First-principles data

With GGA-PBEsol, we obtain for indium at the coincidence-lattice interface of rhodium (111) with the oxygen-terminated (0001) face of α-quartz SiO2 (Γ = 1/0.81 atoms/nm², 13:4 interface supercell, twisted by 13.9°, SiO2 lattice strained -1.5% and -1.5%) (remark: the same calculation in r2SCAN missed its lab check; an idealized interface, with no sites tried inside the SiO2; the fracture surfaces are metastable; the bare oxygen-rich face may have a lower form) a Rice-Wang ΔW_sep per solute, solute retained on the cleaved Rh surface (< 0 embrittling) of -1.29 eV.
With PBEsol on r2SCAN geometries, we obtain for an extra Au atom in organosilicate glass (SiCOH) with one methyl group to each Si (charge 0, mean over cells) (remark: not checked against measurements; the glass is a bond-switching model; a saddle is unconfirmed; a lower path may be missing) a migration barrier over 10 Å from the lowest-energy site of 1.11 eV.
With HSE06 hybrid DFT, we obtain for a silicon–titanium defect pair (SiN–TiSi) in beta-Si3N4 (charge +2, spin 3/2, on the N site with 3 Si at a mean 1.74 Å, about Cs symmetry, nucleus: Ti with 5 N at 2.34 to 2.75 Å and 3 Si at 2.56 to 2.66 Å, part of the defect and with the most spin) (remark: transition-metal guests' couplings missed their lab check; the ground state is unsure; much of the isotropic part may be the PAW potential's error; the orbital term is left out, and may be large) a ⁴⁷Ti isotropic hyperfine coupling constant of 18.2 MHz.
Calculations on the reaction B-C + CH3OH → B-OCH3 + H-C of one molecule with one B-C bond in amorphous SiBCN with 8% H (modelled as Si28B24N54C8H10) (at one 1.65 Å bond picked for a low transition state, with the attacked B bonded to 2 N and 1 C, and the leaving C to 3 B and 1 Si at angles of 103°, 113° and 117° to the bond) with r2SCAN+rVV10 (remark: the glass is a bond-switching model; this glass's gap and easiest reactions may be those of defects) yield a computed Γ-point band gap of the cell before the molecule is introduced of 2.67 eV, a computed band gap Eg of the simulation cell (Γ point, pre-reactive complex) of 2.95 eV, a computed transition-state band gap at Γ of 2.93 eV and a computed band gap Eg of the simulation cell (Γ point, product) of 2.73 eV.